Simulation summary

According to DFT-PBEsol, PtPdNi2Si2(11-20) surface (space group P3m1) (3.9 Å film) (remark: doubtful: it includes the strain energy of another functional's geometry) has a γ_surf of 1.80 J/m2.
According to DFT-PBE, SnSiO4 (space group Pmn2_1) has an a of 2.986 Å, a b lattice parameter of 9.185 Å, a lattice parameter c of 4.474 Å, a mass per unit volume of 5.705 g/cm3, a mean NN distance of 1.874 Å and an average distance between Si and its 6 nearest neighbours of 1.855 Å.
According to PBE0, a neutral S-site vacancy (V(S)) in LiSbS2 (space group C2/c) (32-atom cell) has a calculated widest DOS gap near the Fermi level EF of 1.309 eV and a calculated gap between the highest occupied and lowest unoccupied levels of 1.309 eV.
At the revPBE+D3(BJ) level, a sheet of CaH4CdO4 (space group P2/m) (1 layer) shows a calculated minimum direct band gap of 3.461 eV.